{"formula": "α-FeSO4", "case": "ε_[100] = +1.2%, uniaxial", "xc": "DFT-PBE", "longest distance from O to its first shell of neighbours [Å]": 1.513, "mean transverse strain [%]": -0.524}
{"formula": "SbAlSe2Te", "sg": "R3m", "xc": "PBE+D3(BJ)", "remark": "without LO-TO splitting", "highest zone-center phonon frequency [cm⁻¹]": 303}
{"formula": "BP", "sg": "P63/mmc", "xc": "DFT-PBE", "remark": "doubtful: it includes the strain energy of another functional's geometry", "energy relative to the zinc blende structure [meV/atom]": 1194}
{"formula": "InGa5Al2Se8", "sg": "P3m1", "case": "biaxially strained by +3% in the (0001) plane", "xc": "PBE+D3(BJ)", "mean electron effective mass [electron masses]": 0.09}
{"formula": "CdIn2SiO6", "sg": "P4/mmm", "xc": "DFT (LDA)", "density of states within about 0.2 eV of the Fermi level [states/eV per atom]": 0.206}
{"formula": "Ga7N2P5", "sg": "R3m", "xc": "GFN1-xTB (tight binding)", "bulk modulus [GPa]": 72}
{"formula": "W2V2Se3Te5", "sg": "P3m1", "case": "in the ferromagnetic phase", "xc": "rev-vdW-DF2", "density of states within about 0.4 eV of the Fermi level [states/eV per atom]": 0.396, "spin polarisation near the Fermi level [%]": -22.01, "largest spin moment on one atom [μB]": 0.810}
{"formula": "BiSbSeTe2", "case": "2D sheet, uniaxially strained in-plane by +3%, normal to a shortest lattice vector", "xc": "PBE0@PBE", "calculated band gap [eV]": 1.49}
{"formula": "RbTl2Bi", "sg": "Fm-3m", "case": "constrained to the KTl2Bi lattice", "xc": "PW91", "remark": "without LO-TO splitting", "highest zone-center phonon frequency [cm⁻¹]": 94}
{"formula": "Ba3SrZr2O8", "sg": "Amm2", "case": "ε_[001] = +3%, uniaxial", "xc": "SevenNet-l3i5 (machine-learned potential)", "volume [Å³ per atom]": 17.4}
{"formula": "CoPt2Ni", "sg": "Pmmm", "case": "biaxially strained by -1.5% in the (100) plane", "xc": "DFT-PBEsol", "longest distance from Ni to its first shell of neighbours [Å]": 2.697, "strain normal to the (100) plane [%]": 1.184}
{"formula": "Cd3HgSTe3", "sg": "Pmm2", "xc": "DFT-PBE", "remark": "doubtful: it includes the strain energy of another functional's geometry", "formation energy [eV per atom]": -0.39}
{"formula": "YSc2InN4", "sg": "R3m", "case": "-0.75% biaxial strain in the (0001) plane", "xc": "DFT-PBE", "lattice constant a [Å]": 3.291, "lattice constant c [Å]": 32.12, "density [g/cm³]": 5.781, "mean distance to the nearest neighbour [Å]": 2.303, "shortest distance from N to its first shell of neighbours [Å]": 2.258, "longest distance from N to its first shell of neighbours [Å]": 2.380}
{"formula": "InGa2Al3Sb6", "sg": "Pm", "xc": "DFT (LDA)", "mean electron effective mass [electron masses]": 0.03}
{"formula": "BaNi2AsSb", "sg": "I4mm", "xc": "DFT-PBEsol", "lattice constant a [Å]": 4.267, "lattice constant c [Å]": 11.49, "density [g/cm³]": 7.164, "mean distance to the nearest neighbour [Å]": 2.593}
{"formula": "W4Se5Te3", "sg": "P3m1", "case": "biaxially strained by -3.6% in the (0001) plane", "xc": "PBE+D3(BJ)", "hole mass (harmonic mean over directions) [m_e]": 0.989, "energy relative to the unstrained cell [meV/atom]": 38.89, "mean in-plane stress, positive in tension [GPa]": -8.589}